We ran DFT-PBEsol on Rb2NbBr2I4 [C2/m, monoclinic] and found that its minimum optical phonon frequency ω_min at the Γ point (imaginary modes negative) is 23.00 cm⁻¹.
We ran PET-OMat-S (machine-learned potential) on BaCoGe [P4/nmm] and found that its minimum optical phonon frequency ω_min at the Γ point (imaginary modes negative) is 56.23 cm⁻¹.
When HfTiNiSi2 [I-4m2, tetragonal] is calculated with PET-OMat-S+D3(BJ) (machine-learned potential), the minimum optical phonon frequency ω_min at the Γ point (imaginary modes negative) is 90.40 cm⁻¹.
We ran rVV10 on Bi2S2Se [R-3m, rhombohedral] and found that its minimum optical phonon frequency ω_min at the Γ point (imaginary modes negative) is 41.41 cm⁻¹.
When TaMoN [R3m, rhombohedral] is calculated with MACE-MPA-0 (machine-learned potential), the minimum optical phonon frequency ω_min at the Γ point (imaginary modes negative) is 96.76 cm⁻¹.
When Ra2PbTeO6 [Fm-3m, cubic] is calculated with PET-MAD-S 1.6 (machine-learned potential), the minimum optical phonon frequency ω_min at the Γ point (imaginary modes negative) is -75.97 cm⁻¹.
We ran PET-OMat-S (machine-learned potential) on TaMo7 [R-3m, rhombohedral] and found that its minimum optical phonon frequency ω_min at the Γ point (imaginary modes negative) is 134.0 cm⁻¹.
When Au3Ag3Al2 [P-62m] is calculated with DFT-PBEsol, the minimum optical phonon frequency ω_min at the Γ point (imaginary modes negative) is 52.22 cm⁻¹.
When AuAg2In [I-4m2] is calculated with PET-OMat-S (machine-learned potential), the minimum optical phonon frequency ω_min at the Γ point (imaginary modes negative) is 67.30 cm⁻¹.
We ran SevenNet-0 (machine-learned potential) on ordered In1.5Al0.5O3 [P-6m2, hexagonal] and found that its minimum optical phonon frequency ω_min at the Γ point (imaginary modes negative) is 70.33 cm⁻¹.
When Pd3Au4 [Immm, orthorhombic] is calculated with EAM (force field), the minimum optical phonon frequency ω_min at the Γ point (imaginary modes negative) is 36.44 cm⁻¹.
We ran PET-OMat-S (machine-learned potential) on InSnBi [I4mm, tetragonal] and found that its minimum optical phonon frequency ω_min at the Γ point (imaginary modes negative) is 46.02 cm⁻¹.
When LaRhNiSnSb [P4/nmm, tetragonal] is calculated with SevenNet-l3i5 (machine-learned potential), the minimum optical phonon frequency ω_min at the Γ point (imaginary modes negative) is 53.51 cm⁻¹.
We ran PET-MAD-S 1.6+D3(BJ) (machine-learned potential) on CaSb2F12 [P-1] and found that its minimum optical phonon frequency ω_min at the Γ point (imaginary modes negative) is 49.02 cm⁻¹.
When Nb2CrFe3 [P63/mmc] is calculated with DFT-PBEsol, the minimum optical phonon frequency ω_min at the Γ point (imaginary modes negative) is 99.27 cm⁻¹.
When VW8 [I4/mmm, tetragonal] is calculated with PET-OMat-S (machine-learned potential), the minimum optical phonon frequency ω_min at the Γ point (imaginary modes negative) is 120.5 cm⁻¹.
We ran MACE-MPA-0 (machine-learned potential) on Fe3As [Pm-3m] and found that its minimum optical phonon frequency ω_min at the Γ point (imaginary modes negative) is 113.7 cm⁻¹.
We ran DFT-PBEsol on SrRuSi2 [P2_1/m, monoclinic] and found that its minimum optical phonon frequency ω_min at the Γ point (imaginary modes negative) is 100.3 cm⁻¹.
When IrCo8 [I4/mmm, tetragonal] is calculated with DFT-PBEsol, the minimum optical phonon frequency ω_min at the Γ point (imaginary modes negative) is 131.9 cm⁻¹.
When TaRu3Si2 [P4/mmm] is calculated with DFT-PBEsol, the minimum optical phonon frequency ω_min at the Γ point (imaginary modes negative) is 47.27 cm⁻¹.
We ran DFT-PBEsol on ordered ZnSe0.5Te0.5 [Cm, monoclinic] and found that its minimum optical phonon frequency ω_min at the Γ point (imaginary modes negative) is 44.12 cm⁻¹.
We ran PET-OMat-S+D3(BJ) (machine-learned potential) on Mg2VBr6 [C2/m, monoclinic] and found that its minimum optical phonon frequency ω_min at the Γ point (imaginary modes negative) is 62.99 cm⁻¹.
We ran DFT-PBEsol on MgCd2SSe2 [Immm, orthorhombic] and found that its minimum optical phonon frequency ω_min at the Γ point (imaginary modes negative) is 63.13 cm⁻¹.
When Mg2GeO4 [Fddd, orthorhombic] is calculated with rigid-ion Morse (force field), the minimum optical phonon frequency ω_min at the Γ point (imaginary modes negative) is -169.2 cm⁻¹.